Computed values

We ran SCAN on ordered In₀.₆₂₅Ga₀.₃₇₅Se (C2) and found that its CBM effective mass is 0.32 m_e.
We ran LDA on N8 Pb1 Si5 (Pm) and found that its CBM effective mass is 0.56 m_e.
We ran GFN1-xTB (tight binding) on S1 Se6 Te1 W4 (Cm) (remark: doubtful) and found that its CBM effective mass is 0.60 m_e.
When Ga3AlIn2N6 (P31m) (+1.5% uniaxial strain along [1-100]) is calculated with PBEsol, the CBM effective mass is 0.13 m_e.